First-principles data

TlBiSe2 (thallium bismuth diselenide) (R-3m), at a (0001) biaxial strain of +2%, indices referred to the ordered structure's axes | HSE06 hybrid DFT | theoretical widest band gap in the vicinity of the Fermi level: 0.484 eV | theoretical energy gap between occupied and unoccupied states: 0.484 eV
Cd2 Hg2 Te5 Zn1 (R3m) | MACE-MPA-0 (machine-learned potential) | elastic tensor component C44: 11.54 GPa | Poisson's ratio from the Hill-averaged bulk and shear moduli: 0.332
Bi1 Ge2 Sb3 Te8 (P1), antimony-site lead (next to 3 Sb and 3 Te), 1 in every 6 substituted | DFT (PBEsol) | lattice parameter a: 4.227 Å | lattice parameter b: 7.351 Å | lattice parameter c: 13.57 Å | ⟨d⟩ from the doped site to its 6 NNs: 3.171 Å | relative change in volume per atom: 1.026 %
Ba1 O12 Sr1 Te4 (Amm2) | DFT (PBEsol) | average volume per atom: 14.4 Å^3/atom
K2HgAs (P63/mmc), (10-10) surface, 9.0 Å film | DFT (PBEsol) | specific surface energy: 0.09 J m⁻²
GeSi2N4 (I-42d), In substituting for Si, 25% In | DFT (PBE) | lattice parameter c: 6.901 Å | ⟨d⟩ from the doped site to its 4 NNs: 2.045 Å | relative change in volume per atom: 10.76 %
wurtzite GaSb (P63mc), (10-10) surface, 3.7 Å film | PBEsol+D3(BJ) | ionization potential: 4.84 eV [experiment: GaSb (F-43m): ionisation energy = 4.91 eV]
As3 K5 Sr2 (I4/mmm) | PET-OMat-S+D3(BJ) (machine-learned potential) | formation energy: -0.60 eV/atom
Ga3 K1 Na1 (I4/mmm) | DFT (PBEsol) | electronic DOS in a window of about ±0.4 eV centered on the Fermi energy: 0.189 states/eV per atom
Ni2B (I4/mcm), (101) surface, 4.8 Å film | DFT (PBEsol) | vacuum work function: 5.07 eV
chalcopyrite copper gallium selenide (I-42d), (1 1 0) surface plane, slab thickness = 4.0 Å | PBE+D3(BJ) | theoretical lowest direct band-gap energy E_dir: 1.941 eV [experiment: bulk CuGaSe2 (I-42d): band gap = 1.68 eV (bulk)]
Pt3 Zn1, (111) surface slab, thickness ~9 Å, Li replacing the outermost Zn atoms | r2SCAN meta-GGA | vacuum work function: 4.87 eV
Cd1 O6 Zn5 (P3m1) | PBEsol+D3(BJ) | theoretical energy gap between occupied and unoccupied states: 0.149 eV
NiO8ICl (R3), sheet, 1 layer | rVV10 | electron effective mass m*: 0.53 m0
B20 MnSi (P213), (001) surface, 4.5 Å film | DFT (PBEsol) | vacuum work function: 4.49 eV
Bi1 Ga1 Zr2 (Amm2) | PET-OMat-S (machine-learned potential) | average volume per atom: 22.4 Å^3/atom
Pt3 S4 Se2 (P-3m1), platinum-site bismuth (next to 3 S and 3 Se), dopant: Bi, 16.7% | rVV10 | lattice parameter a: 3.714 Å | lattice parameter c: 15.71 Å | ⟨d⟩ from the doped site to its 6 NNs: 2.858 Å | relative change in volume per atom: 3.960 %
orthorhombic copper cadmium germanium sulfide, sulfur-site chlorine (site 2 of 3), 1 in every 16 substituted | DFT (PBE) | substitution energy: 0.52 eV
In1 O3 Sc1 (R3c), (11-20) surface plane, slab thickness = 10.8 Å | DFT (PBEsol) | ionization potential: 6.63 eV
Hg1 O6 Te1 W1 (P-421m), tellurium-site vanadium, 1 in every 4 substituted | DFT (PBE) | total spin magnetic moment of the cell: 0.999 μ_B | largest on-site spin moment: 0.737 μ_B
Al1 Cd2 Ga1 In2 O8 (R3m) | DFT (PBEsol) | elastic tensor component C44: 24.39 GPa | maximum phonon frequency at Γ (simulation cell): 719.6 cm⁻¹
HfTiS2Se2 (Pm), sheet, 2 layers | PBE+D3(BJ) (remark: doubtful) | electronic DOS in a window of about ±0.2 eV centered on the Fermi energy: 0.093 states/eV per atom
Cu6 Ni1 (C2/m), (1 0 0) surface plane, slab thickness = 4.2 Å | DFT (PBE) | vacuum work function: 4.70 eV
Zr4Se4Te3S, sheet | DFT (PBE) (remark: doubtful) | ionization potential: 5.05 eV